[r2SCAN shifted to the HSE06 gap] InNaSi2O6 pyroxene: onset of direct absorption at 1 per μm = 5.83 eV, calculated onset above band gap = 0.24 eV, onset of direct absorption at 10 per μm = 7.10 eV, direct absorption at 589 nm = 0.00 per μm, efficiency of an ideal solar cell 0.5 μm thick by direct absorption = 0.0 %
[r2SCAN+rVV10 shifted to the HSE06 gap] CuSe2O5 (space group C2/c, monoclinic): onset of direct absorption at 1 per μm = 3.73 eV, calculated onset above band gap = 0.05 eV, onset of direct absorption at 10 per μm = 3.82 eV, direct absorption at 589 nm = 0.00 per μm, efficiency of an ideal solar cell 0.5 μm thick by direct absorption = 0.5 %
[r2SCAN+U+rVV10 shifted to the HSE06 gap] CrSrKCl6 (space group P-31c, trigonal): onset of direct absorption at 1 per μm = 4.37 eV, calculated onset above band gap = 0.05 eV, onset of direct absorption at 10 per μm = 4.99 eV, direct absorption at 589 nm = 0.00 per μm, efficiency of an ideal solar cell 0.5 μm thick by direct absorption = 0.0 %
[r2SCAN+rVV10 shifted to the HSE06 gap] KTl2TbBr6 (space group R3) (remark: 4f levels left out): onset of direct absorption at 1 per μm = 4.94 eV, calculated onset above band gap = 0.05 eV, onset of direct absorption at 10 per μm = 5.03 eV, direct absorption at 589 nm = 0.00 per μm, efficiency of an ideal solar cell 0.5 μm thick by direct absorption = 0.0 %
[r2SCAN+rVV10 shifted to the HSE06 gap] CdAl4S7 (space group Pmn21): onset of direct absorption at 1 per μm = 4.04 eV, calculated onset above band gap = 0.23 eV, onset of direct absorption at 10 per μm = 4.32 eV, direct absorption at 589 nm = 0.00 per μm, efficiency of an ideal solar cell 0.5 μm thick by direct absorption = 0.0 %
[r2SCAN shifted to the HSE06 gap + spin-orbit coupling] LiMg2NpO6 (space group R3): onset of direct absorption at 1 per μm = 2.80 eV, calculated onset above band gap = 0.01 eV, onset of direct absorption at 10 per μm = 4.12 eV, direct absorption at 589 nm = 0.00 per μm, efficiency of an ideal solar cell 0.5 μm thick by direct absorption = 6.7 %
[r2SCAN+rVV10 shifted to the HSE06 gap] FrTl5Br6 (space group C2/m): onset of direct absorption at 1 per μm = 3.45 eV, calculated onset above band gap = 0.11 eV, onset of direct absorption at 10 per μm = 4.03 eV, direct absorption at 589 nm = 0.00 per μm, efficiency of an ideal solar cell 0.5 μm thick by direct absorption = 1.5 %
[r2SCAN shifted to the HSE06 gap] BaCa6O17P4 (space group R-3m, rhombohedral): onset of direct absorption at 1 per μm = 6.20 eV, calculated onset above band gap = 0.13 eV, onset of direct absorption at 10 per μm = 7.53 eV, direct absorption at 589 nm = 0.00 per μm, efficiency of an ideal solar cell 0.5 μm thick by direct absorption = 0.0 %